Formula; Space group; Method; G_Hill [GPa]; Hill Young's modulus EH [GPa]; C11 [GPa]; C12 [GPa]; C44 [GPa]; experiment
Mo; Im-3m; PET-OMat-S (machine-learned potential); 110.2; 287.7; 434.9; 152.1; 93.22; shear modulus = 125.6 GPa, Young's modulus = 330 GPa (bcc, 293 K), C11 = 441 GPa (bcc, single crystal, 300 K, adiabatic), C12 = 168 GPa (single crystal, 298 K), C44 = 110 GPa (bcc, single crystal, 298 K)